DFT results

WC predicts that the (111) surface plane of Cu3Au-type PtCu₃ (6.5 Å film) (remark: doubtful: it includes the strain energy of another functional's geometry) has an E_surf of 1.8 J m⁻². RPBE predicts that the (110) surface of Zr2CN (P4/mmm) (4.7 Å film) (remark: doubtful: it includes the strain energy of another functional's geometry) has an E_surf of 1.3 J m⁻². PBEsol predicts that the (0001) surface plane of hexagonal Na₃Bi (P6₃/mmc) (19.3 Å film) has an E_surf of 0.3 J m⁻². PBE+D3 predicts that the (111) surface of K2S (Fm-3m) (16.6 Å film) (remark: doubtful: it includes the strain energy of another functional's geometry) has an E_surf of 0.3 J m⁻². LDA gives the (11-20) surface of Sn3CGe2 (P3m1) (4.1 Å film) (remark: doubtful: it includes the strain energy of another functional's geometry) an E_surf of 0.6 J m⁻². PBEsol gives the (0001) surface plane of C40 NbSi₂ (P6₂22) (10.9 Å film) an E_surf of 2.5 J m⁻². PBEsol predicts that the (11-20) surface plane of PdAu (R-3m) (4.2 Å film) has an E_surf of 1.7 J m⁻². PET-MAD-S 1.6 (machine-learned potential) predicts that the (001) surface plane of RhCu₂ (I4/mmm) (10.9 Å film) has an E_surf of 1.8 J m⁻². r2SCAN gives the (11-20) surface plane of InAuNiSn (P3m1) (6.2 Å film) (remark: doubtful: it includes the strain energy of another functional's geometry) an E_surf of 1.0 J m⁻². PBE predicts that the (100) surface plane of TaNbAsP (Imm2) (10.1 Å film) (remark: doubtful: it includes the strain energy of another functional's geometry) has an E_surf of 2.4 J m⁻². PET-OMAD-S (machine-learned potential) predicts that the (101) surface plane of white tin (Sn) (17.0 Å film) has an E_surf of 0.5 J m⁻². When Sn (I41/amd) is measured, the mean surface energy is 0.673 J/m² (at melting point, in vacuum, zero creep). PBEsol gives the (11-20) surface plane of Si₂CGe (R3m) (3.5 Å film) an E_surf of 0.9 J m⁻². PBEsol predicts that the (11-20) surface plane of In₂PAs (R-3m) (5.9 Å film) has an E_surf of 0.8 J m⁻². PBEsol predicts that the (001) surface plane of rock-salt InN (Fm-3m) (7.0 Å film) has an E_surf of 0.9 J m⁻². PBEsol predicts that the (10-10) surface plane of HfZrC₂ (R-3m) (3.8 Å film) has an E_surf of 3.0 J m⁻². MACE-MPA-0 (machine-learned potential) predicts that the (001) surface plane of rutile-type IrO₂ (9.5 Å film) has an E_surf of 2.2 J m⁻². PBEsol predicts that the (11-20) surface of Hg2SeTe (R3m) (6.7 Å film) has an E_surf of 0.2 J m⁻². PBEsol predicts that the (110) surface of Heusler MnNi2Ge (Fm-3m) (4.0 Å film) has an E_surf of 1.6 J m⁻². revPBE predicts that the (110) surface plane of MoGeSi (I4mm) (7.0 Å film) (remark: doubtful: it includes the strain energy of another functional's geometry) has an E_surf of 1.8 J m⁻². LDA gives the (111) surface plane of K2PtCl6-type Rb₂TeCl₆ (12.2 Å film) (remark: doubtful: it includes the strain energy of another functional's geometry) an E_surf of 0.1 J m⁻². r2SCAN predicts that the (010) surface plane of AlBP₂ (Cm) (6.6 Å film) (remark: doubtful: it includes the strain energy of another functional's geometry) has an E_surf of 0.9 J m⁻². PBEsol predicts that the (11-20) surface plane of In₅P₃As₂ (R3m) (8.4 Å film) has an E_surf of 0.6 J m⁻². PET-OMat-S (machine-learned potential) gives the (11-20) surface plane of Ru₂Ni₂SiGe (P3m1) (6.2 Å film) an E_surf of 1.6 J m⁻². PET-OMat-S (machine-learned potential) predicts that the (110) surface plane of VFe (Pm-3m) (12.0 Å film) has an E_surf of 2.4 J m⁻².